Simulation summary

DFT (PBEsol) predicts that Ag2TiSb [P4/mmm, tetragonal] has a bulk modulus of 114 GPa.
DFT (r2SCAN) predicts that AlZrC2 [P4/mmm, tetragonal] has a bulk modulus of 197 GPa.
DFT (PBEsol) predicts that Ti2CO [P-3m1, trigonal] has a bulk modulus of 235 GPa.
hybrid DFT (HSE06) predicts that YLa2Sc [P4/mmm, tetragonal] (remark: doubtful: the cell is unstable against strain in DFT) has a bulk modulus of 36 GPa.
vdW-DF2 gives AgRuSc2C [P4/mmm, tetragonal] a bulk modulus of 114 GPa.
HSEsol predicts that V4CrFe [P4/mmm] has a bulk modulus of 258 GPa.
DFT (PBEsol) predicts that SnRuLa [P4/nmm, tetragonal] has a bulk modulus of 74 GPa.
optPBE-vdW predicts that Zn2AsBr [I-42d, tetragonal] has a bulk modulus of 35 GPa.
rVV10 predicts that Sn4Se3S5 [Cm, monoclinic] has a bulk modulus of 35 GPa.
DFT (PBEsol) gives AgK3Rb2O2Te [Pmm2, orthorhombic] a bulk modulus of 23 GPa.
DFT (PBEsol) gives Fr2Rb2Ag4Te3Se [Cm] a bulk modulus of 28 GPa.
DFT (r2SCAN) gives Zr4BN3 [Pm-3m] a bulk modulus of 235 GPa.
hybrid DFT (HSE06) predicts that Ag2MgSiTe4 [I-4, tetragonal] has a bulk modulus of 41 GPa.
optPBE-vdW gives CuCsSe [Cmcm, orthorhombic] a bulk modulus of 15 GPa.
hybrid DFT (HSE06) gives WTaGeSi3 [P4mm, tetragonal] a bulk modulus of 207 GPa.
DFT (PBEsol) gives W3VCN3 [P3m1, trigonal] a bulk modulus of 385 GPa.
DFT (LDA) predicts that Rb3OI [Pm-3m] has a bulk modulus of 23 GPa.
DFT (PBEsol) predicts that ZnCd3Te3S [Pmm2, orthorhombic] has a bulk modulus of 46 GPa.
PET-OMAD-S (machine-learned potential) gives 2H-AlAgO2 a bulk modulus of 165 GPa.
Stillinger-Weber (force field) gives Hg3Cd3S2Se4 [P1, triclinic] a bulk modulus of 56 GPa.
PET-OMat-S (machine-learned potential) gives AgPt2Ir [Pmmm, orthorhombic] a bulk modulus of 202 GPa.
DFT (PBEsol) gives CuPdScY [F-43m, cubic] a bulk modulus of 98 GPa.
PET-OMat-S (machine-learned potential) predicts that Ag2InAlSeS3 [P1] has a bulk modulus of 54 GPa.
DFT (PBEsol) predicts that Al4Ga2PdLa [P4/mmm, tetragonal] has a bulk modulus of 96 GPa.